rhombohedral ordered NiGe₀.₁₂₅Si₀.₈₇₅ in R3
functional: DFT (PBEsol)
D_calc: 6.754 g/cm³
average nearest-neighbor distance ⟨d_NN⟩: 2.353 Å
unit-cell edge length a: 6.346 Å
c lattice constant: 15.62 Å
mean distance between the nickel site and the 13 closest atoms: 2.575 Å

cubic perovskite F₃MnRb, ε_biax = +0.8% in the (001) plane
functional: DFT (r2SCAN)
D_calc: 4.300 g/cm³
average nearest-neighbor distance ⟨d_NN⟩: 2.291 Å
shortest Rb–X distance (X in the first shell): 2.991 Å
longest Rb bond length in the first coordination shell: 3.012 Å
perpendicular strain ε_⊥ along the (001) normal: -0.559 %
measured: unstrained F3MnRb (Pm-3m): density 4.31 g/cm³